First-principles data

## PbCoRuO6(11-20) surface (P312), 5.0 Å slab
GGA-PBEsol results
surface energy γ: 0.75 J/m²

## Ru3Co (P63/mmc), (0001) surface, 4.2 Å film
SevenNet-l3i5 (machine-learned potential) results
surface energy γ: 2.56 J/m²

## Mg2CaAsSb(11-20) surface (P3m1), 13.5 Å slab
GGA-PBEsol results
surface energy γ: 0.75 J/m²

## AlGa5Mg6(001) surface (Immm), 19.2 Å slab
r²SCAN results
surface energy γ: 0.72 J/m²

## NpSb(001) surface (Fm-3m), 12.2 Å slab
SevenNet-0 (machine-learned potential) results
surface energy γ: 0.60 J/m²

## Ir3Ga2Al (P4/mmm), (110) surface, 8.5 Å film
MS1 results
remark: doubtful: it includes the strain energy of another functional's geometry
surface energy γ: 1.68 J/m²

## BiSr3S4(100) surface (I4/mmm), 12.0 Å slab
r²SCAN results
surface energy γ: 0.35 J/m²

## In5Y4Ba(110) surface (P4/mmm), 5.3 Å slab
WC results
remark: doubtful: it includes the strain energy of another functional's geometry
surface energy γ: 0.96 J/m²

## Zn4PdHf(110) surface (P4/mmm), 10.6 Å slab
r2SCAN+SOC results
remark: doubtful: it includes the strain energy of another functional's geometry
surface energy γ: 1.36 J/m²

## W4VSi3(101) surface (I4/mcm), 10.7 Å slab
r2SCAN+SOC results
surface energy γ: 2.52 J/m²

## Zr6C2N (P42/mnm), (001) surface, 10.0 Å film
GGA-PBEsol results
surface energy γ: 2.68 J/m²

## Sr2AgO2Br (R-3m), (11-20) surface, 6.0 Å film
GGA-PBEsol results
surface energy γ: 0.66 J/m²

## AgBa2Si(11-20) surface (R3m), 9.1 Å slab
MACE-MPA-0 (machine-learned potential) results
surface energy γ: 0.49 J/m²

## BiAgCs2Cl6(100) surface (I4/m), 15.1 Å slab
HSE results
remark: doubtful: it includes the strain energy of another functional's geometry
surface energy γ: 0.20 J/m²

## CaPdIn2 (Cmcm), (001) surface, 3.9 Å film
HSE03 results
remark: doubtful: it includes the strain energy of another functional's geometry
surface energy γ: 1.07 J/m²

## Al4CoRh2Ir(10-10) surface (R-3m), 6.0 Å slab
DFT-LDA results
remark: doubtful: it includes the strain energy of another functional's geometry
surface energy γ: 2.85 J/m²

## TiPd3 (I4/mmm), (100) surface, 9.7 Å film
r2SCAN+rVV10 results
surface energy γ: 2.34 J/m²

## Al3GaInSb5(010) surface (Cm), 4.4 Å slab
GGA-PBEsol results
surface energy γ: 0.49 J/m²

## RhPt2Cu8 (C2/m), (001) surface, 11.1 Å film
r²SCAN results
surface energy γ: 1.98 J/m²

## CuMgCa(100) surface (Pbcm), 17.1 Å slab
HSE results
remark: doubtful: it includes the strain energy of another functional's geometry
surface energy γ: 0.64 J/m²

## ZnMgO2(001) surface (I4_1/amd), 10.6 Å slab
rigid-ion Morse (force field) results
surface energy γ: 1.06 J/m²

## BiSc5(010) surface (Cmmm), 7.0 Å slab
r²SCAN results
surface energy γ: 1.53 J/m²

## ZnHgBe2S4(010) surface (Cm), 5.5 Å slab
MACE-MPA-0 (machine-learned potential) results
surface energy γ: 0.28 J/m²

## CdTe(110) surface (P4_2/mnm), 8.4 Å slab
r²SCAN results
surface energy γ: 0.83 J/m²

## Ba2V2O7 (C2/m), (110) surface, 18.5 Å film
r2SCAN+rVV10 results
remark: doubtful: the cells may differ in a second way, such as a distortion that only some of them made, so their differences needn't come from the stated change
surface energy γ: 0.50 J/m²

## Cu2YMg4(10-11) surface (R-3m), 8.1 Å slab
OFR2 results
remark: doubtful: it includes the strain energy of another functional's geometry
surface energy γ: 1.00 J/m²

## CdMgS2(010) surface (Pmmn), 13.2 Å slab
WC results
remark: doubtful: it includes the strain energy of another functional's geometry
surface energy γ: 0.52 J/m²

## PtNi3Al4 (I4/mmm), (100) surface, 8.2 Å film
PET-OMat-S (machine-learned potential) results
surface energy γ: 1.39 J/m²

## Nb6CN2 (P-31m), (10-10) surface, 18.4 Å film
rev-vdW-DF2 results
remark: doubtful: it includes the strain energy of another functional's geometry
surface energy γ: 3.00 J/m²

## Al5Fe6Mn(010) surface (Cmmm), 18.0 Å slab
BLYP results
remark: doubtful: it includes the strain energy of another functional's geometry
surface energy γ: 1.37 J/m²

## AlCu2Ag(001) surface (Pmmn), 14.0 Å slab
MACE-MPA-0 (machine-learned potential) results
surface energy γ: 1.01 J/m²

## Al5Ni4Ru(110) surface (C2/m), 7.7 Å slab
HSE12s results
remark: doubtful: it includes the strain energy of another functional's geometry
surface energy γ: 2.04 J/m²